Simulation summary

zincblende SiC, Ag(C), defect charge +3, concentration 1e20 cm⁻³, carrier-phonon scattering not included by r2SCAN + T-matrix and Boltzmann transport (remark: this method missed its lab check on dopants that give free carriers; the defect's scattering is probably a little low) => mean phonon-defect scattering rate from the force-constant change alone (2 THz) 0.44 ns⁻¹, mean phonon-defect scattering rate from the force-constant change alone (3 THz) 6.2 ns⁻¹, mean phonon-defect scattering rate from the force-constant change alone (4 THz) 460 ns⁻¹, mean phonon-defect scattering rate from the force-constant change alone (6 THz) 31 ns⁻¹, mean phonon-defect scattering rate from the force-constant change alone (8 THz) 110 ns⁻¹, mean phonon-defect scattering rate from the force-constant change alone (12 THz) 120 ns⁻¹
AlN, Cr(Al), charge state +1, 2 unpaired electrons, free-carrier scattering neglected, defect concentration 1 × 10²⁰ cm⁻³ by PBEsol (partly with r2SCAN force constants) + T-matrix and Boltzmann transport (remark: the same calculation in r2SCAN missed its lab check on dopants that give free carriers; the defect's scattering is probably a little low; leaves out scattering by the defect's spin or reorientation) => mean phonon-defect scattering rate from the force-constant change alone (2 THz) 0.12 ns⁻¹, mean phonon-defect scattering rate from the force-constant change alone (3 THz) 0.61 ns⁻¹, mean phonon-defect scattering rate from the force-constant change alone (4 THz) 1.9 ns⁻¹, mean phonon-defect scattering rate from the force-constant change alone (6 THz) 17 ns⁻¹, mean phonon-defect scattering rate from the force-constant change alone (8 THz) 30 ns⁻¹, mean phonon-defect scattering rate from the force-constant change alone (12 THz) 29 ns⁻¹
monoclinic HfO₂ (P2₁/c), Al(Hf), defect charge -1, concentration 1e20 cm⁻³, carrier-phonon scattering not included by PBEsol (partly with r2SCAN force constants) + T-matrix and Boltzmann transport (remark: the same calculation in r2SCAN missed its lab check on dopants that give free carriers; the defect's scattering is probably a little low; the host's anharmonic force constants fit less well than usual) => mean phonon-defect scattering rate from the force-constant change alone (1.5 THz) 4.9 ns⁻¹, mean phonon-defect scattering rate from the force-constant change alone (2 THz) 35 ns⁻¹, mean phonon-defect scattering rate from the force-constant change alone (3 THz) 77 ns⁻¹, mean phonon-defect scattering rate from the force-constant change alone (4 THz) 62 ns⁻¹, mean phonon-defect scattering rate from the force-constant change alone (6 THz) 67 ns⁻¹, mean phonon-defect scattering rate from the force-constant change alone (8 THz) 83 ns⁻¹
zinc-blende GeSi (F-43m), Bi on Ge's site, ordered model, charge +1, no free-carrier scattering, 1e20 defects/cm³ by HSE06 (partly with r2SCAN force constants) + T-matrix and Boltzmann transport (remark: the same calculation in r2SCAN missed its lab check on dopants that give free carriers; the real, disordered material conducts heat much less well) => mean phonon-defect scattering rate from the force-constant change alone (0.5 THz) 0.0011 ns⁻¹, mean phonon-defect scattering rate from the force-constant change alone (1 THz) 0.019 ns⁻¹, mean phonon-defect scattering rate from the force-constant change alone (1.5 THz) 0.13 ns⁻¹, mean phonon-defect scattering rate from the force-constant change alone (2 THz) 0.70 ns⁻¹, mean phonon-defect scattering rate from the force-constant change alone (3 THz) 24 ns⁻¹, mean phonon-defect scattering rate from the force-constant change alone (4 THz) 14 ns⁻¹